Calculated properties

optB88-vdW//rev-vdW-DF2 predicts that the reaction MoCp2Cl2* → MoCpCl2* + (Cp)* on Mo(110) precovered with 1.7 (Cp) per nm² (1.75 nm² cell) (remark: the same calculation in rev-vdW-DF2 missed its lab check on clean surfaces' barriers; an adsorbed state may be short-lived; the path may rise further; only an estimate, as no saddle converged) has a forward activation barrier from the adsorbed reactant of 0.59 eV. r2SCAN+rVV10//rev-vdW-DF2 predicts that the reaction RhO(MeCp)* → RhO* + (MeCp)* on Rh(100) (remark: the same calculation in rev-vdW-DF2 missed its lab check; a bond is so stretched that an adsorbate may be little more than its pieces) has a forward activation barrier from the adsorbed reactant of 0.56 eV.